Formula & Symmetry & Theory & Magnetic moment [μ_B/atom] \\
\hline
monoclinic BaCuPdF$_6$ & C2 & DFT-r2SCAN & 0.11 \\
LiSrCeS3 & Pnma & DFT-r2SCAN & 0.00 \\
Mn2Fe4GeSi & P-4m2 & DFT-r2SCAN & 1.91 \\
orthorhombic La$_2$U$_2$S$_9$ & Pmma & DFT-r2SCAN & 0.27 \\